Simulation summary

[HSE06] N on O's site near the interface of amorphous HfO2 on amorphous InGa3Zn2O8, 0.1 Å into the amorphous InGa3Zn2O8 from interface 1, at a site bonded to 2 Hf + 1 In (remark: one site in one model; the glass itself may hold the carrier; includes a wider rearrangement of the stack; not converged with the cell's size; this method missed its lab check; includes rebonding): optical (vertical) transition level ε_opt(+5→+4) with respect to the valence band maximum of amorphous InGa3Zn2O8 = 3.68 eV, E(q = +4, geometry of q = +5) − E(q = +4, relaxed geometry) = 1.72 eV, optical (vertical) transition level ε_opt(+4→+5) with respect to the valence band maximum of amorphous InGa3Zn2O8 = 0.57 eV, E(q = +5, geometry of q = +4) − E(q = +5, relaxed geometry) = 1.38 eV, ΔQ (+5/+4) = 7.2 amu^½ Å